PbSnPo2(11-20) slab in R-3m, No. 166, slab thickness = 4.6 Å by PET-MAD-S 1.6 (machine-learned potential) => γ_surf 0.2 J/m^2
BaPdAg2Ga4 in R-3m, (10-10) surface, 6.3 Å film by r2SCAN => average nearest-neighbor distance ⟨d_NN⟩ 2.690 Å, film thickness t from the outermost nuclear positions 6.331 Å, smallest interatomic separation 2.452 Å
Y6MoSb2 in P-62m, No. 189 by BEEF-vdW => D(E) averaged from about 0.2 eV below to about 0.2 eV above E_F 0.741 states/eV per atom
Ga5P2Sb3 in R3m, No. 160 by PET-OMAD-S (machine-learned potential) => E_f -0.2 eV per atom
TaSi2 in P3112, Sb substituting for Ta, 1 in 9 by r2SCAN => lattice parameter a 4.802 Å, lattice constant c 6.677 Å, average bond length at the dopant site (10 nearest neighbors) 2.831 Å, relative variation of the volume per atom 3.066 %
LaY2In9 in P4/mmm, No. 123, Ta_Y, 1 of 4 replaced by r2SCAN => lattice parameter a 4.641 Å, lattice constant c 13.81 Å, average bond length at the dopant site (12 nearest neighbors) 3.175 Å, relative variation of the volume per atom -2.269 %
Cs2PbF2Cl2(100) slab in I4/mmm, No. 139, slab thickness = 4.9 Å by LDA (remark: doubtful: it includes the strain energy of another functional's geometry) => γ_surf 0.2 J/m^2
RbLiZnO2 in I-4m2, (100) surface, 7.0 Å film by PBEsol+D3(BJ) => VBM depth below vacuum 4.4 eV
Zr3Ta2WC6 in P1, No. 1 by PBEsol => D(E) averaged from about 0.4 eV below to about 0.4 eV above E_F 0.308 states/eV per atom
SbP in P-1, No. 2, atomically thin sheet, 1 ML by rVV10 => D(E) averaged from about 0.2 eV below to about 0.2 eV above E_F 0.128 states/eV per atom
RhCu3Ga3(0001) slab in P63/m, No. 176, slab thickness = 10.3 Å by r2SCAN (remark: doubtful) => D(E) averaged from about 0.2 eV below to about 0.2 eV above E_F 0.355 states/eV per atom
Sr2VPO7 in Cm, No. 8, Na_Sr, 1 of 6 replaced by DD-r2SCANH => calculated width of the largest electronic gap close to E_F 4.899 eV, calculated electronic gap between occupied and empty levels 1.644 eV, total spin magnetic moment of the cell 1 μ_B, maximum local spin moment 0.467 μ_B
Ru3Co in P-6m2, No. 187, neutral v_Ru (next to 12 Ru), cell size N_atoms = 36 by PBEsol+DMFT => largest persistent d-electron local moment in the paramagnet 0.703 μ_B, maximum equal-time d-shell moment 1.663 μ_B
hexagonal Cu3P, Si_P, 1 of 6 replaced by r2SCAN => substitution energy E_sub -0.2 eV
In7As2Sb5 in C2/m, No. 12, neutral v_Sb (site 2 of 3), cell size N_atoms = 42 by HSE06 => D(E) averaged from about 0.4 eV below to about 0.4 eV above E_F 0.434 states/eV per atom
fluorite-type HgF2(110) slab, slab thickness = 9.8 Å by BEEF-vdW => EA 6.3 eV
Fe2Pd4Ni5 in C2/m, No. 12 by MACE-MPA-0 (machine-learned potential) => compression modulus 185 GPa
BeCdZn2S4 in Cm, No. 8 by PBEsol => E_f -0.8 eV per atom
Ca2LaZn2Ga2(11-20) slab in R-3m, No. 166, slab thickness = 4.4 Å by r2SCAN => vacuum work function 3.1 eV
Rh in Fm-3m, No. 225, neutral Rh_i, cell size N_atoms = 27 by r2SCAN => largest displacement magnitude among host-lattice atoms 0.369 Å
SrY2S3 in P-3m1, (11-20) surface, 7.9 Å film by HSE06 (remark: doubtful: it includes the strain energy of another functional's geometry) => γ_surf 1.0 J/m^2
Au3In3Sb in R-3, No. 148 by PBEsol => mean atomic volume 24 Å3/atom
Ca4AuSnN2 in Amm2, (010) surface, 8.7 Å film by optB88-vdW => D(E) averaged from about 0.2 eV below to about 0.2 eV above E_F 0.486 states/eV per atom
Sb6S4Te5 in C2/m by MS-B86bl => average electron effective mass 0.20 m₀